formula, symmetry, functional, electron work function [eV]
rhombohedral Pd2Ba3(11-20) slab, R-3, r2SCAN, 2.30
monoclinic NbSc2KS4(100) slab, P2/c, r2SCAN, 2.32